We ran r²SCAN+rVV10 on a surface O atom (bonded to Si, and to Sn of the adsorbate; 0.1 Å above the adsorbate-free surface's top heavy atom; one of 2 alike) beside the adsorbed product of the step O-H* + O-SnCl3* → (O)2SnCl2* + HCl (earlier: SnCl4 binds at O-H and loses Cl as HCl) on amorphous SiO$_2$ with a surface OH density of 4.1 nm⁻² (θ = 0.69 nm⁻²) (remark: one small patch, and a learned potential made the glass; the surface is metastable, as it has a lower form; the product may have lower forms) and found that its bond length O-Si is 1.61 Å and its bond length O-Sn (to the adsorbate) is 1.93 Å.